DFT results

[r²SCAN+rVV10] short-circuited Hf(0001)/wurtzite Al0.67Sc0.33N(0001)/Hf(0001) capacitor, 8 cation planes thick, ordered alloy with zigzag chains of the rarer cation, hcp Hf strained to fit the film, single domain, at the interface that the polarization points toward (remark: not checked against measurements; an interface reacted; the film reconstructed here): density of atomic contacts across the interface between film-side N and electrode-side Hf = 25.3 per nm², shortest N(film)–Hf(electrode) distance = 2.21 Å, mean contact distance between the film's nitrogen and the electrode's hafnium atoms = 2.31 Å, density of atomic contacts across the interface between film-side Al and electrode-side Hf = 21.7 per nm², shortest Al(film)–Hf(electrode) distance = 2.91 Å, mean contact distance between the film's aluminum and the electrode's hafnium atoms = 2.95 Å